[HSE06+SOC] Ba2SrWO6 (space group C2/m), electrons: S (300 K, doping 1e+18 cm⁻³) = -520 μV K⁻¹, S (300 K, doping 1e+19 cm⁻³) = -327 μV K⁻¹, S (300 K, doping 1e+20 cm⁻³) = -168 μV K⁻¹, S (300 K, doping 1e+21 cm⁻³) = -63 μV K⁻¹
[r²SCAN+SOC] Sr2Ti6O11N2 (space group Cm), holes (remark: The holes are so heavy that they may hop rather than move in bands, which the calculation assumes): S (300 K, doping 1e+18 cm⁻³) = 702 μV K⁻¹, S (300 K, doping 1e+19 cm⁻³) = 503 μV K⁻¹, S (300 K, doping 1e+20 cm⁻³) = 305 μV K⁻¹, S (300 K, doping 1e+21 cm⁻³) = 106 μV K⁻¹
[r²SCAN+SOC] tetragonal InLiO2 (space group I4_1/amd), n-type carriers: S (300 K, doping 1e+18 cm⁻³) = -342 μV K⁻¹, S (300 K, doping 1e+19 cm⁻³) = -158 μV K⁻¹, S (300 K, doping 1e+20 cm⁻³) = -44 μV K⁻¹
[HSE06+SOC] monoclinic BiHSe2O6 (space group Cc), n-type carriers: S (300 K, doping 1e+18 cm⁻³) = -619 μV K⁻¹, S (300 K, doping 1e+19 cm⁻³) = -421 μV K⁻¹, S (300 K, doping 1e+20 cm⁻³) = -224 μV K⁻¹, S (300 K, doping 1e+21 cm⁻³) = -51 μV K⁻¹
[HSE06+SOC] tetragonal AgCNH2S2 (space group I-42d), free holes: S (300 K, doping 1e+18 cm⁻³) = 710 μV K⁻¹, S (300 K, doping 1e+19 cm⁻³) = 512 μV K⁻¹, S (300 K, doping 1e+20 cm⁻³) = 317 μV K⁻¹, S (300 K, doping 1e+21 cm⁻³) = 136 μV K⁻¹
[HSE06+SOC] monoclinic ordered Hg0.5Cd0.5Te (space group Cm), n-type carriers: S (300 K, doping 1e+18 cm⁻³) = -131 μV K⁻¹, S (300 K, doping 1e+19 cm⁻³) = -42 μV K⁻¹
[r²SCAN+SOC] rhombohedral Al10MgO16 (space group R3m), free holes (remark: The holes are so heavy that they may hop rather than move in bands, which the calculation assumes): S (300 K, doping 1e+18 cm⁻³) = 743 μV K⁻¹, S (300 K, doping 1e+19 cm⁻³) = 544 μV K⁻¹, S (300 K, doping 1e+20 cm⁻³) = 346 μV K⁻¹, S (300 K, doping 1e+21 cm⁻³) = 150 μV K⁻¹
[HSE06+SOC] tetragonal AlZn2CuSe4 (space group I-42m), n-type carriers: S (300 K, doping 1e+18 cm⁻³) = -252 μV K⁻¹, S (300 K, doping 1e+19 cm⁻³) = -92 μV K⁻¹, S (300 K, doping 1e+20 cm⁻³) = -24 μV K⁻¹
[r²SCAN+SOC] orthorhombic Sn4CaSe5 (space group Immm), n-type carriers (remark: The undoped crystal's own electrons and holes change the coefficient by 10 μV/K or more up to 10¹⁸ per cm³ at 300 K, up to 10¹⁹ at 600 K and up to 10²⁰ at 900 K, and the second set's often at heavier doping and lower temperature too. Those values, of which some even have their sign reversed, hang on the gap, and on giving electrons and holes the same relaxation time. r2SCAN usually makes a gap too narrow. HSE06 gives these bands a gap of 0.23 eV): S (300 K, doping 1e+18 cm⁻³) = -275 μV K⁻¹, S (300 K, doping 1e+19 cm⁻³) = -205 μV K⁻¹, S (300 K, doping 1e+20 cm⁻³) = -89 μV K⁻¹, S (300 K, doping 1e+21 cm⁻³) = -35 μV K⁻¹
[r²SCAN+SOC] tetragonal Ba3SiO5 (space group I4/mcm), free holes: S (300 K, doping 1e+18 cm⁻³) = 719 μV K⁻¹, S (300 K, doping 1e+19 cm⁻³) = 521 μV K⁻¹, S (300 K, doping 1e+20 cm⁻³) = 328 μV K⁻¹, S (300 K, doping 1e+21 cm⁻³) = 153 μV K⁻¹
[r²SCAN+SOC] monoclinic Cu2K2GeS4 (space group P2/c), free holes: S (300 K, doping 1e+18 cm⁻³) = 737 μV K⁻¹, S (300 K, doping 1e+19 cm⁻³) = 539 μV K⁻¹, S (300 K, doping 1e+20 cm⁻³) = 342 μV K⁻¹, S (300 K, doping 1e+21 cm⁻³) = 153 μV K⁻¹
[HSE06+SOC] monoclinic Sn2ZnF6 (space group P2_1/c), n-type carriers: S (300 K, doping 1e+18 cm⁻³) = -584 μV K⁻¹, S (300 K, doping 1e+19 cm⁻³) = -388 μV K⁻¹, S (300 K, doping 1e+20 cm⁻³) = -204 μV K⁻¹, S (300 K, doping 1e+21 cm⁻³) = -65 μV K⁻¹
[r²SCAN+SOC] orthorhombic ordered Sb2Se1.5S1.5 (space group Pmc2_1), n-type carriers (remark: The undoped crystal's own electrons and holes change the coefficient by 10 μV/K or more up to 10¹⁸ per cm³ at 900 K, and the second set's often at heavier doping and lower temperature too. Those values hang on the gap, and on giving electrons and holes the same relaxation time. r2SCAN usually makes a gap too narrow. HSE06 gives these bands a gap of 1.40 eV): S (300 K, doping 1e+18 cm⁻³) = -509 μV K⁻¹, S (300 K, doping 1e+19 cm⁻³) = -315 μV K⁻¹, S (300 K, doping 1e+20 cm⁻³) = -137 μV K⁻¹, S (300 K, doping 1e+21 cm⁻³) = -12 μV K⁻¹
[HSE06+SOC] orthorhombic AlBaH5 (space group Pna2_1), free holes: S (300 K, doping 1e+18 cm⁻³) = 513 μV K⁻¹, S (300 K, doping 1e+19 cm⁻³) = 317 μV K⁻¹, S (300 K, doping 1e+20 cm⁻³) = 139 μV K⁻¹, S (300 K, doping 1e+21 cm⁻³) = 37 μV K⁻¹
[HSE06+SOC] wurtzite GaAs, n-type carriers: S (300 K, doping 1e+18 cm⁻³) = -219 μV K⁻¹, S (300 K, doping 1e+19 cm⁻³) = -118 μV K⁻¹, S (300 K, doping 1e+20 cm⁻³) = -68 μV K⁻¹
[r²SCAN+SOC] triclinic NbSe2Cl2 (space group P-1), free holes (remark: The undoped crystal's own electrons and holes change the coefficient by 10 μV/K or more up to 10¹⁸ per cm³ at 900 K, and the second set's often at heavier doping and lower temperature too. Those values hang on the gap, and on giving electrons and holes the same relaxation time. r2SCAN usually makes a gap too narrow. HSE06 gives these bands a gap of 1.87 eV): S (300 K, doping 1e+18 cm⁻³) = 666 μV K⁻¹, S (300 K, doping 1e+19 cm⁻³) = 468 μV K⁻¹, S (300 K, doping 1e+20 cm⁻³) = 271 μV K⁻¹, S (300 K, doping 1e+21 cm⁻³) = 91 μV K⁻¹